Computed values

[LDA] trigonal ZrNb2MoS8 [#156] (remark: doubtful): cell volume per atom = 18.6 Å3/atom
[PBEsol] rhombohedral BePb4SSe4 [#160]: cell volume per atom = 30.7 Å3/atom